DFT results

| Crystal | System | Theory | Remark | Effective correlation energy U (negative for negative-U behavior), charge state +1 [eV] |
|---|---|---|---|---|
| O vacancy near the interface of SiO2 with the polar basal-plane faces of 4H-SiC, model 3 | amorphous SiO2 on 4H-SiC(000-1) (C face), interface no. 2, 2.3 Å from the interface into the SiO2, site with 2 Si nearest neighbours | TASK | one site in one model; the same calculation in HSE06 missed its lab check | -1.01 |